Calculated properties

formula, case, method, remark, "shift of the vacuum level from the unmodified surface, relative to the potential deep in the slab [eV]"
initially bare rutile SnO₂(110) surface at HCl coverage of 3.1 nm⁻², 1.29 nm² cell, r²SCAN+rVV10, sensitive to the slab's thickness, 0.01